DFT results

Task: estimate the DFT (r2SCAN) result for PbCoNb (331) in F-43m (ISPIN = 1) (remark: may be polar).
Answer: surface energy 2.07 J/m^2

Q: What does r²SCAN+U+rVV10 give for NbZrMnK5O5F6 in P-421m?
A: The mean atomic volume is 15.1 A^3/atom.